DFT results

Pd1 Si2 Ti2 in P4/mbm by PBEsol → bulk modulus 170 GPa
Au1 Pt4 Sn1 in P21/m, silver incorporated on the platinum sublattice (next to 1 Au, 10 Pt and 1 Sn), 1 in 16 by LDA → density of states within about 0.4 eV of the Fermi level 0.512 states/eV per atom